First-principles data

Zr3ON (C2/m), (11-1) surface by DFT (r2SCAN) → work function φ 3.31 eV
TaSc4N5(310) slab (I4/m) by DFT (r2SCAN) → work function φ 2.12 eV
ScRu2P2 (I4/mmm), (001) surface by DFT (r2SCAN) → work function φ 2.61 eV
AgTe5(100) slab (Cmcm) by r²SCAN+rVV10 → work function φ 4.98 eV
Cu4SrSi3(210) slab (P4/mmm) by DFT (r2SCAN) → work function φ 3.73 eV
AlCuZr4(11-21) slab (P-6m2) by DFT (r2SCAN) → work function φ 3.60 eV
Al2Fe21B6(111) slab (Fm-3m) by DFT (r2SCAN) → work function φ 4.08 eV
Hf5ZnSb3 (P63/mcm), (11-20) surface by r²SCAN+rVV10 → work function φ 3.83 eV